Computed values

| compound | symmetry | theory | Poisson's ratio (Hill average) | longitudinal speed of sound in a polycrystal [km/s] | transverse speed of sound in a polycrystal [km/s] | elastic Debye temperature [K] |
|---|---|---|---|---|---|---|
| orthorhombic CoPt2Ni | No. 25 | PBEsol | 0.327 | 4.876 | 2.470 | 350.8 |